Simulation summary

1. O solutes at the asymmetric Σ75 52.2° (3 -4 0)/(2 -11 10) interface in fcc Ir, minimum-energy arrangement found, solute density 1.8 atoms nm⁻²: DFT (PBEsol) (remark: not checked against measurements; the solute changed the boundary's structure) segregation energy from its most stable site in bulk Ir (negative if bound) (mean per solute atom) -2.23 eV